ensemble Monte Carlo (on r2SCAN's valleys corrected by HSE06) run on tetragonal Ag2BeGeO4 (space group I-4, tetragonal) finished: longitudinal electron mobility (∥ E, Monte Carlo, 600 K) = 49 cm2/V·s, average energy per electron at 600 K in an electric field of 100 kV/cm = 0.089 eV, transient electron drift velocity averaged over the initial 50 nm at 100 kV/cm and 600 K = 0.44 10⁷ cm/s, v_drift (electrons, F = 100 kV/cm, T = 600 K) = 0.47 10⁷ cm/s
ensemble Monte Carlo (on r2SCAN's valleys corrected by HSE06) run on triclinic Rb2Li2SiO4 (space group P-1, triclinic) finished: longitudinal electron mobility (∥ E, Monte Carlo, 600 K) = 15 cm2/V·s, average energy per electron at 600 K in an electric field of 100 kV/cm = 0.083 eV, transient electron drift velocity averaged over the initial 50 nm at 100 kV/cm and 600 K = 0.15 10⁷ cm/s, v_drift (electrons, F = 100 kV/cm, T = 600 K) = 0.15 10⁷ cm/s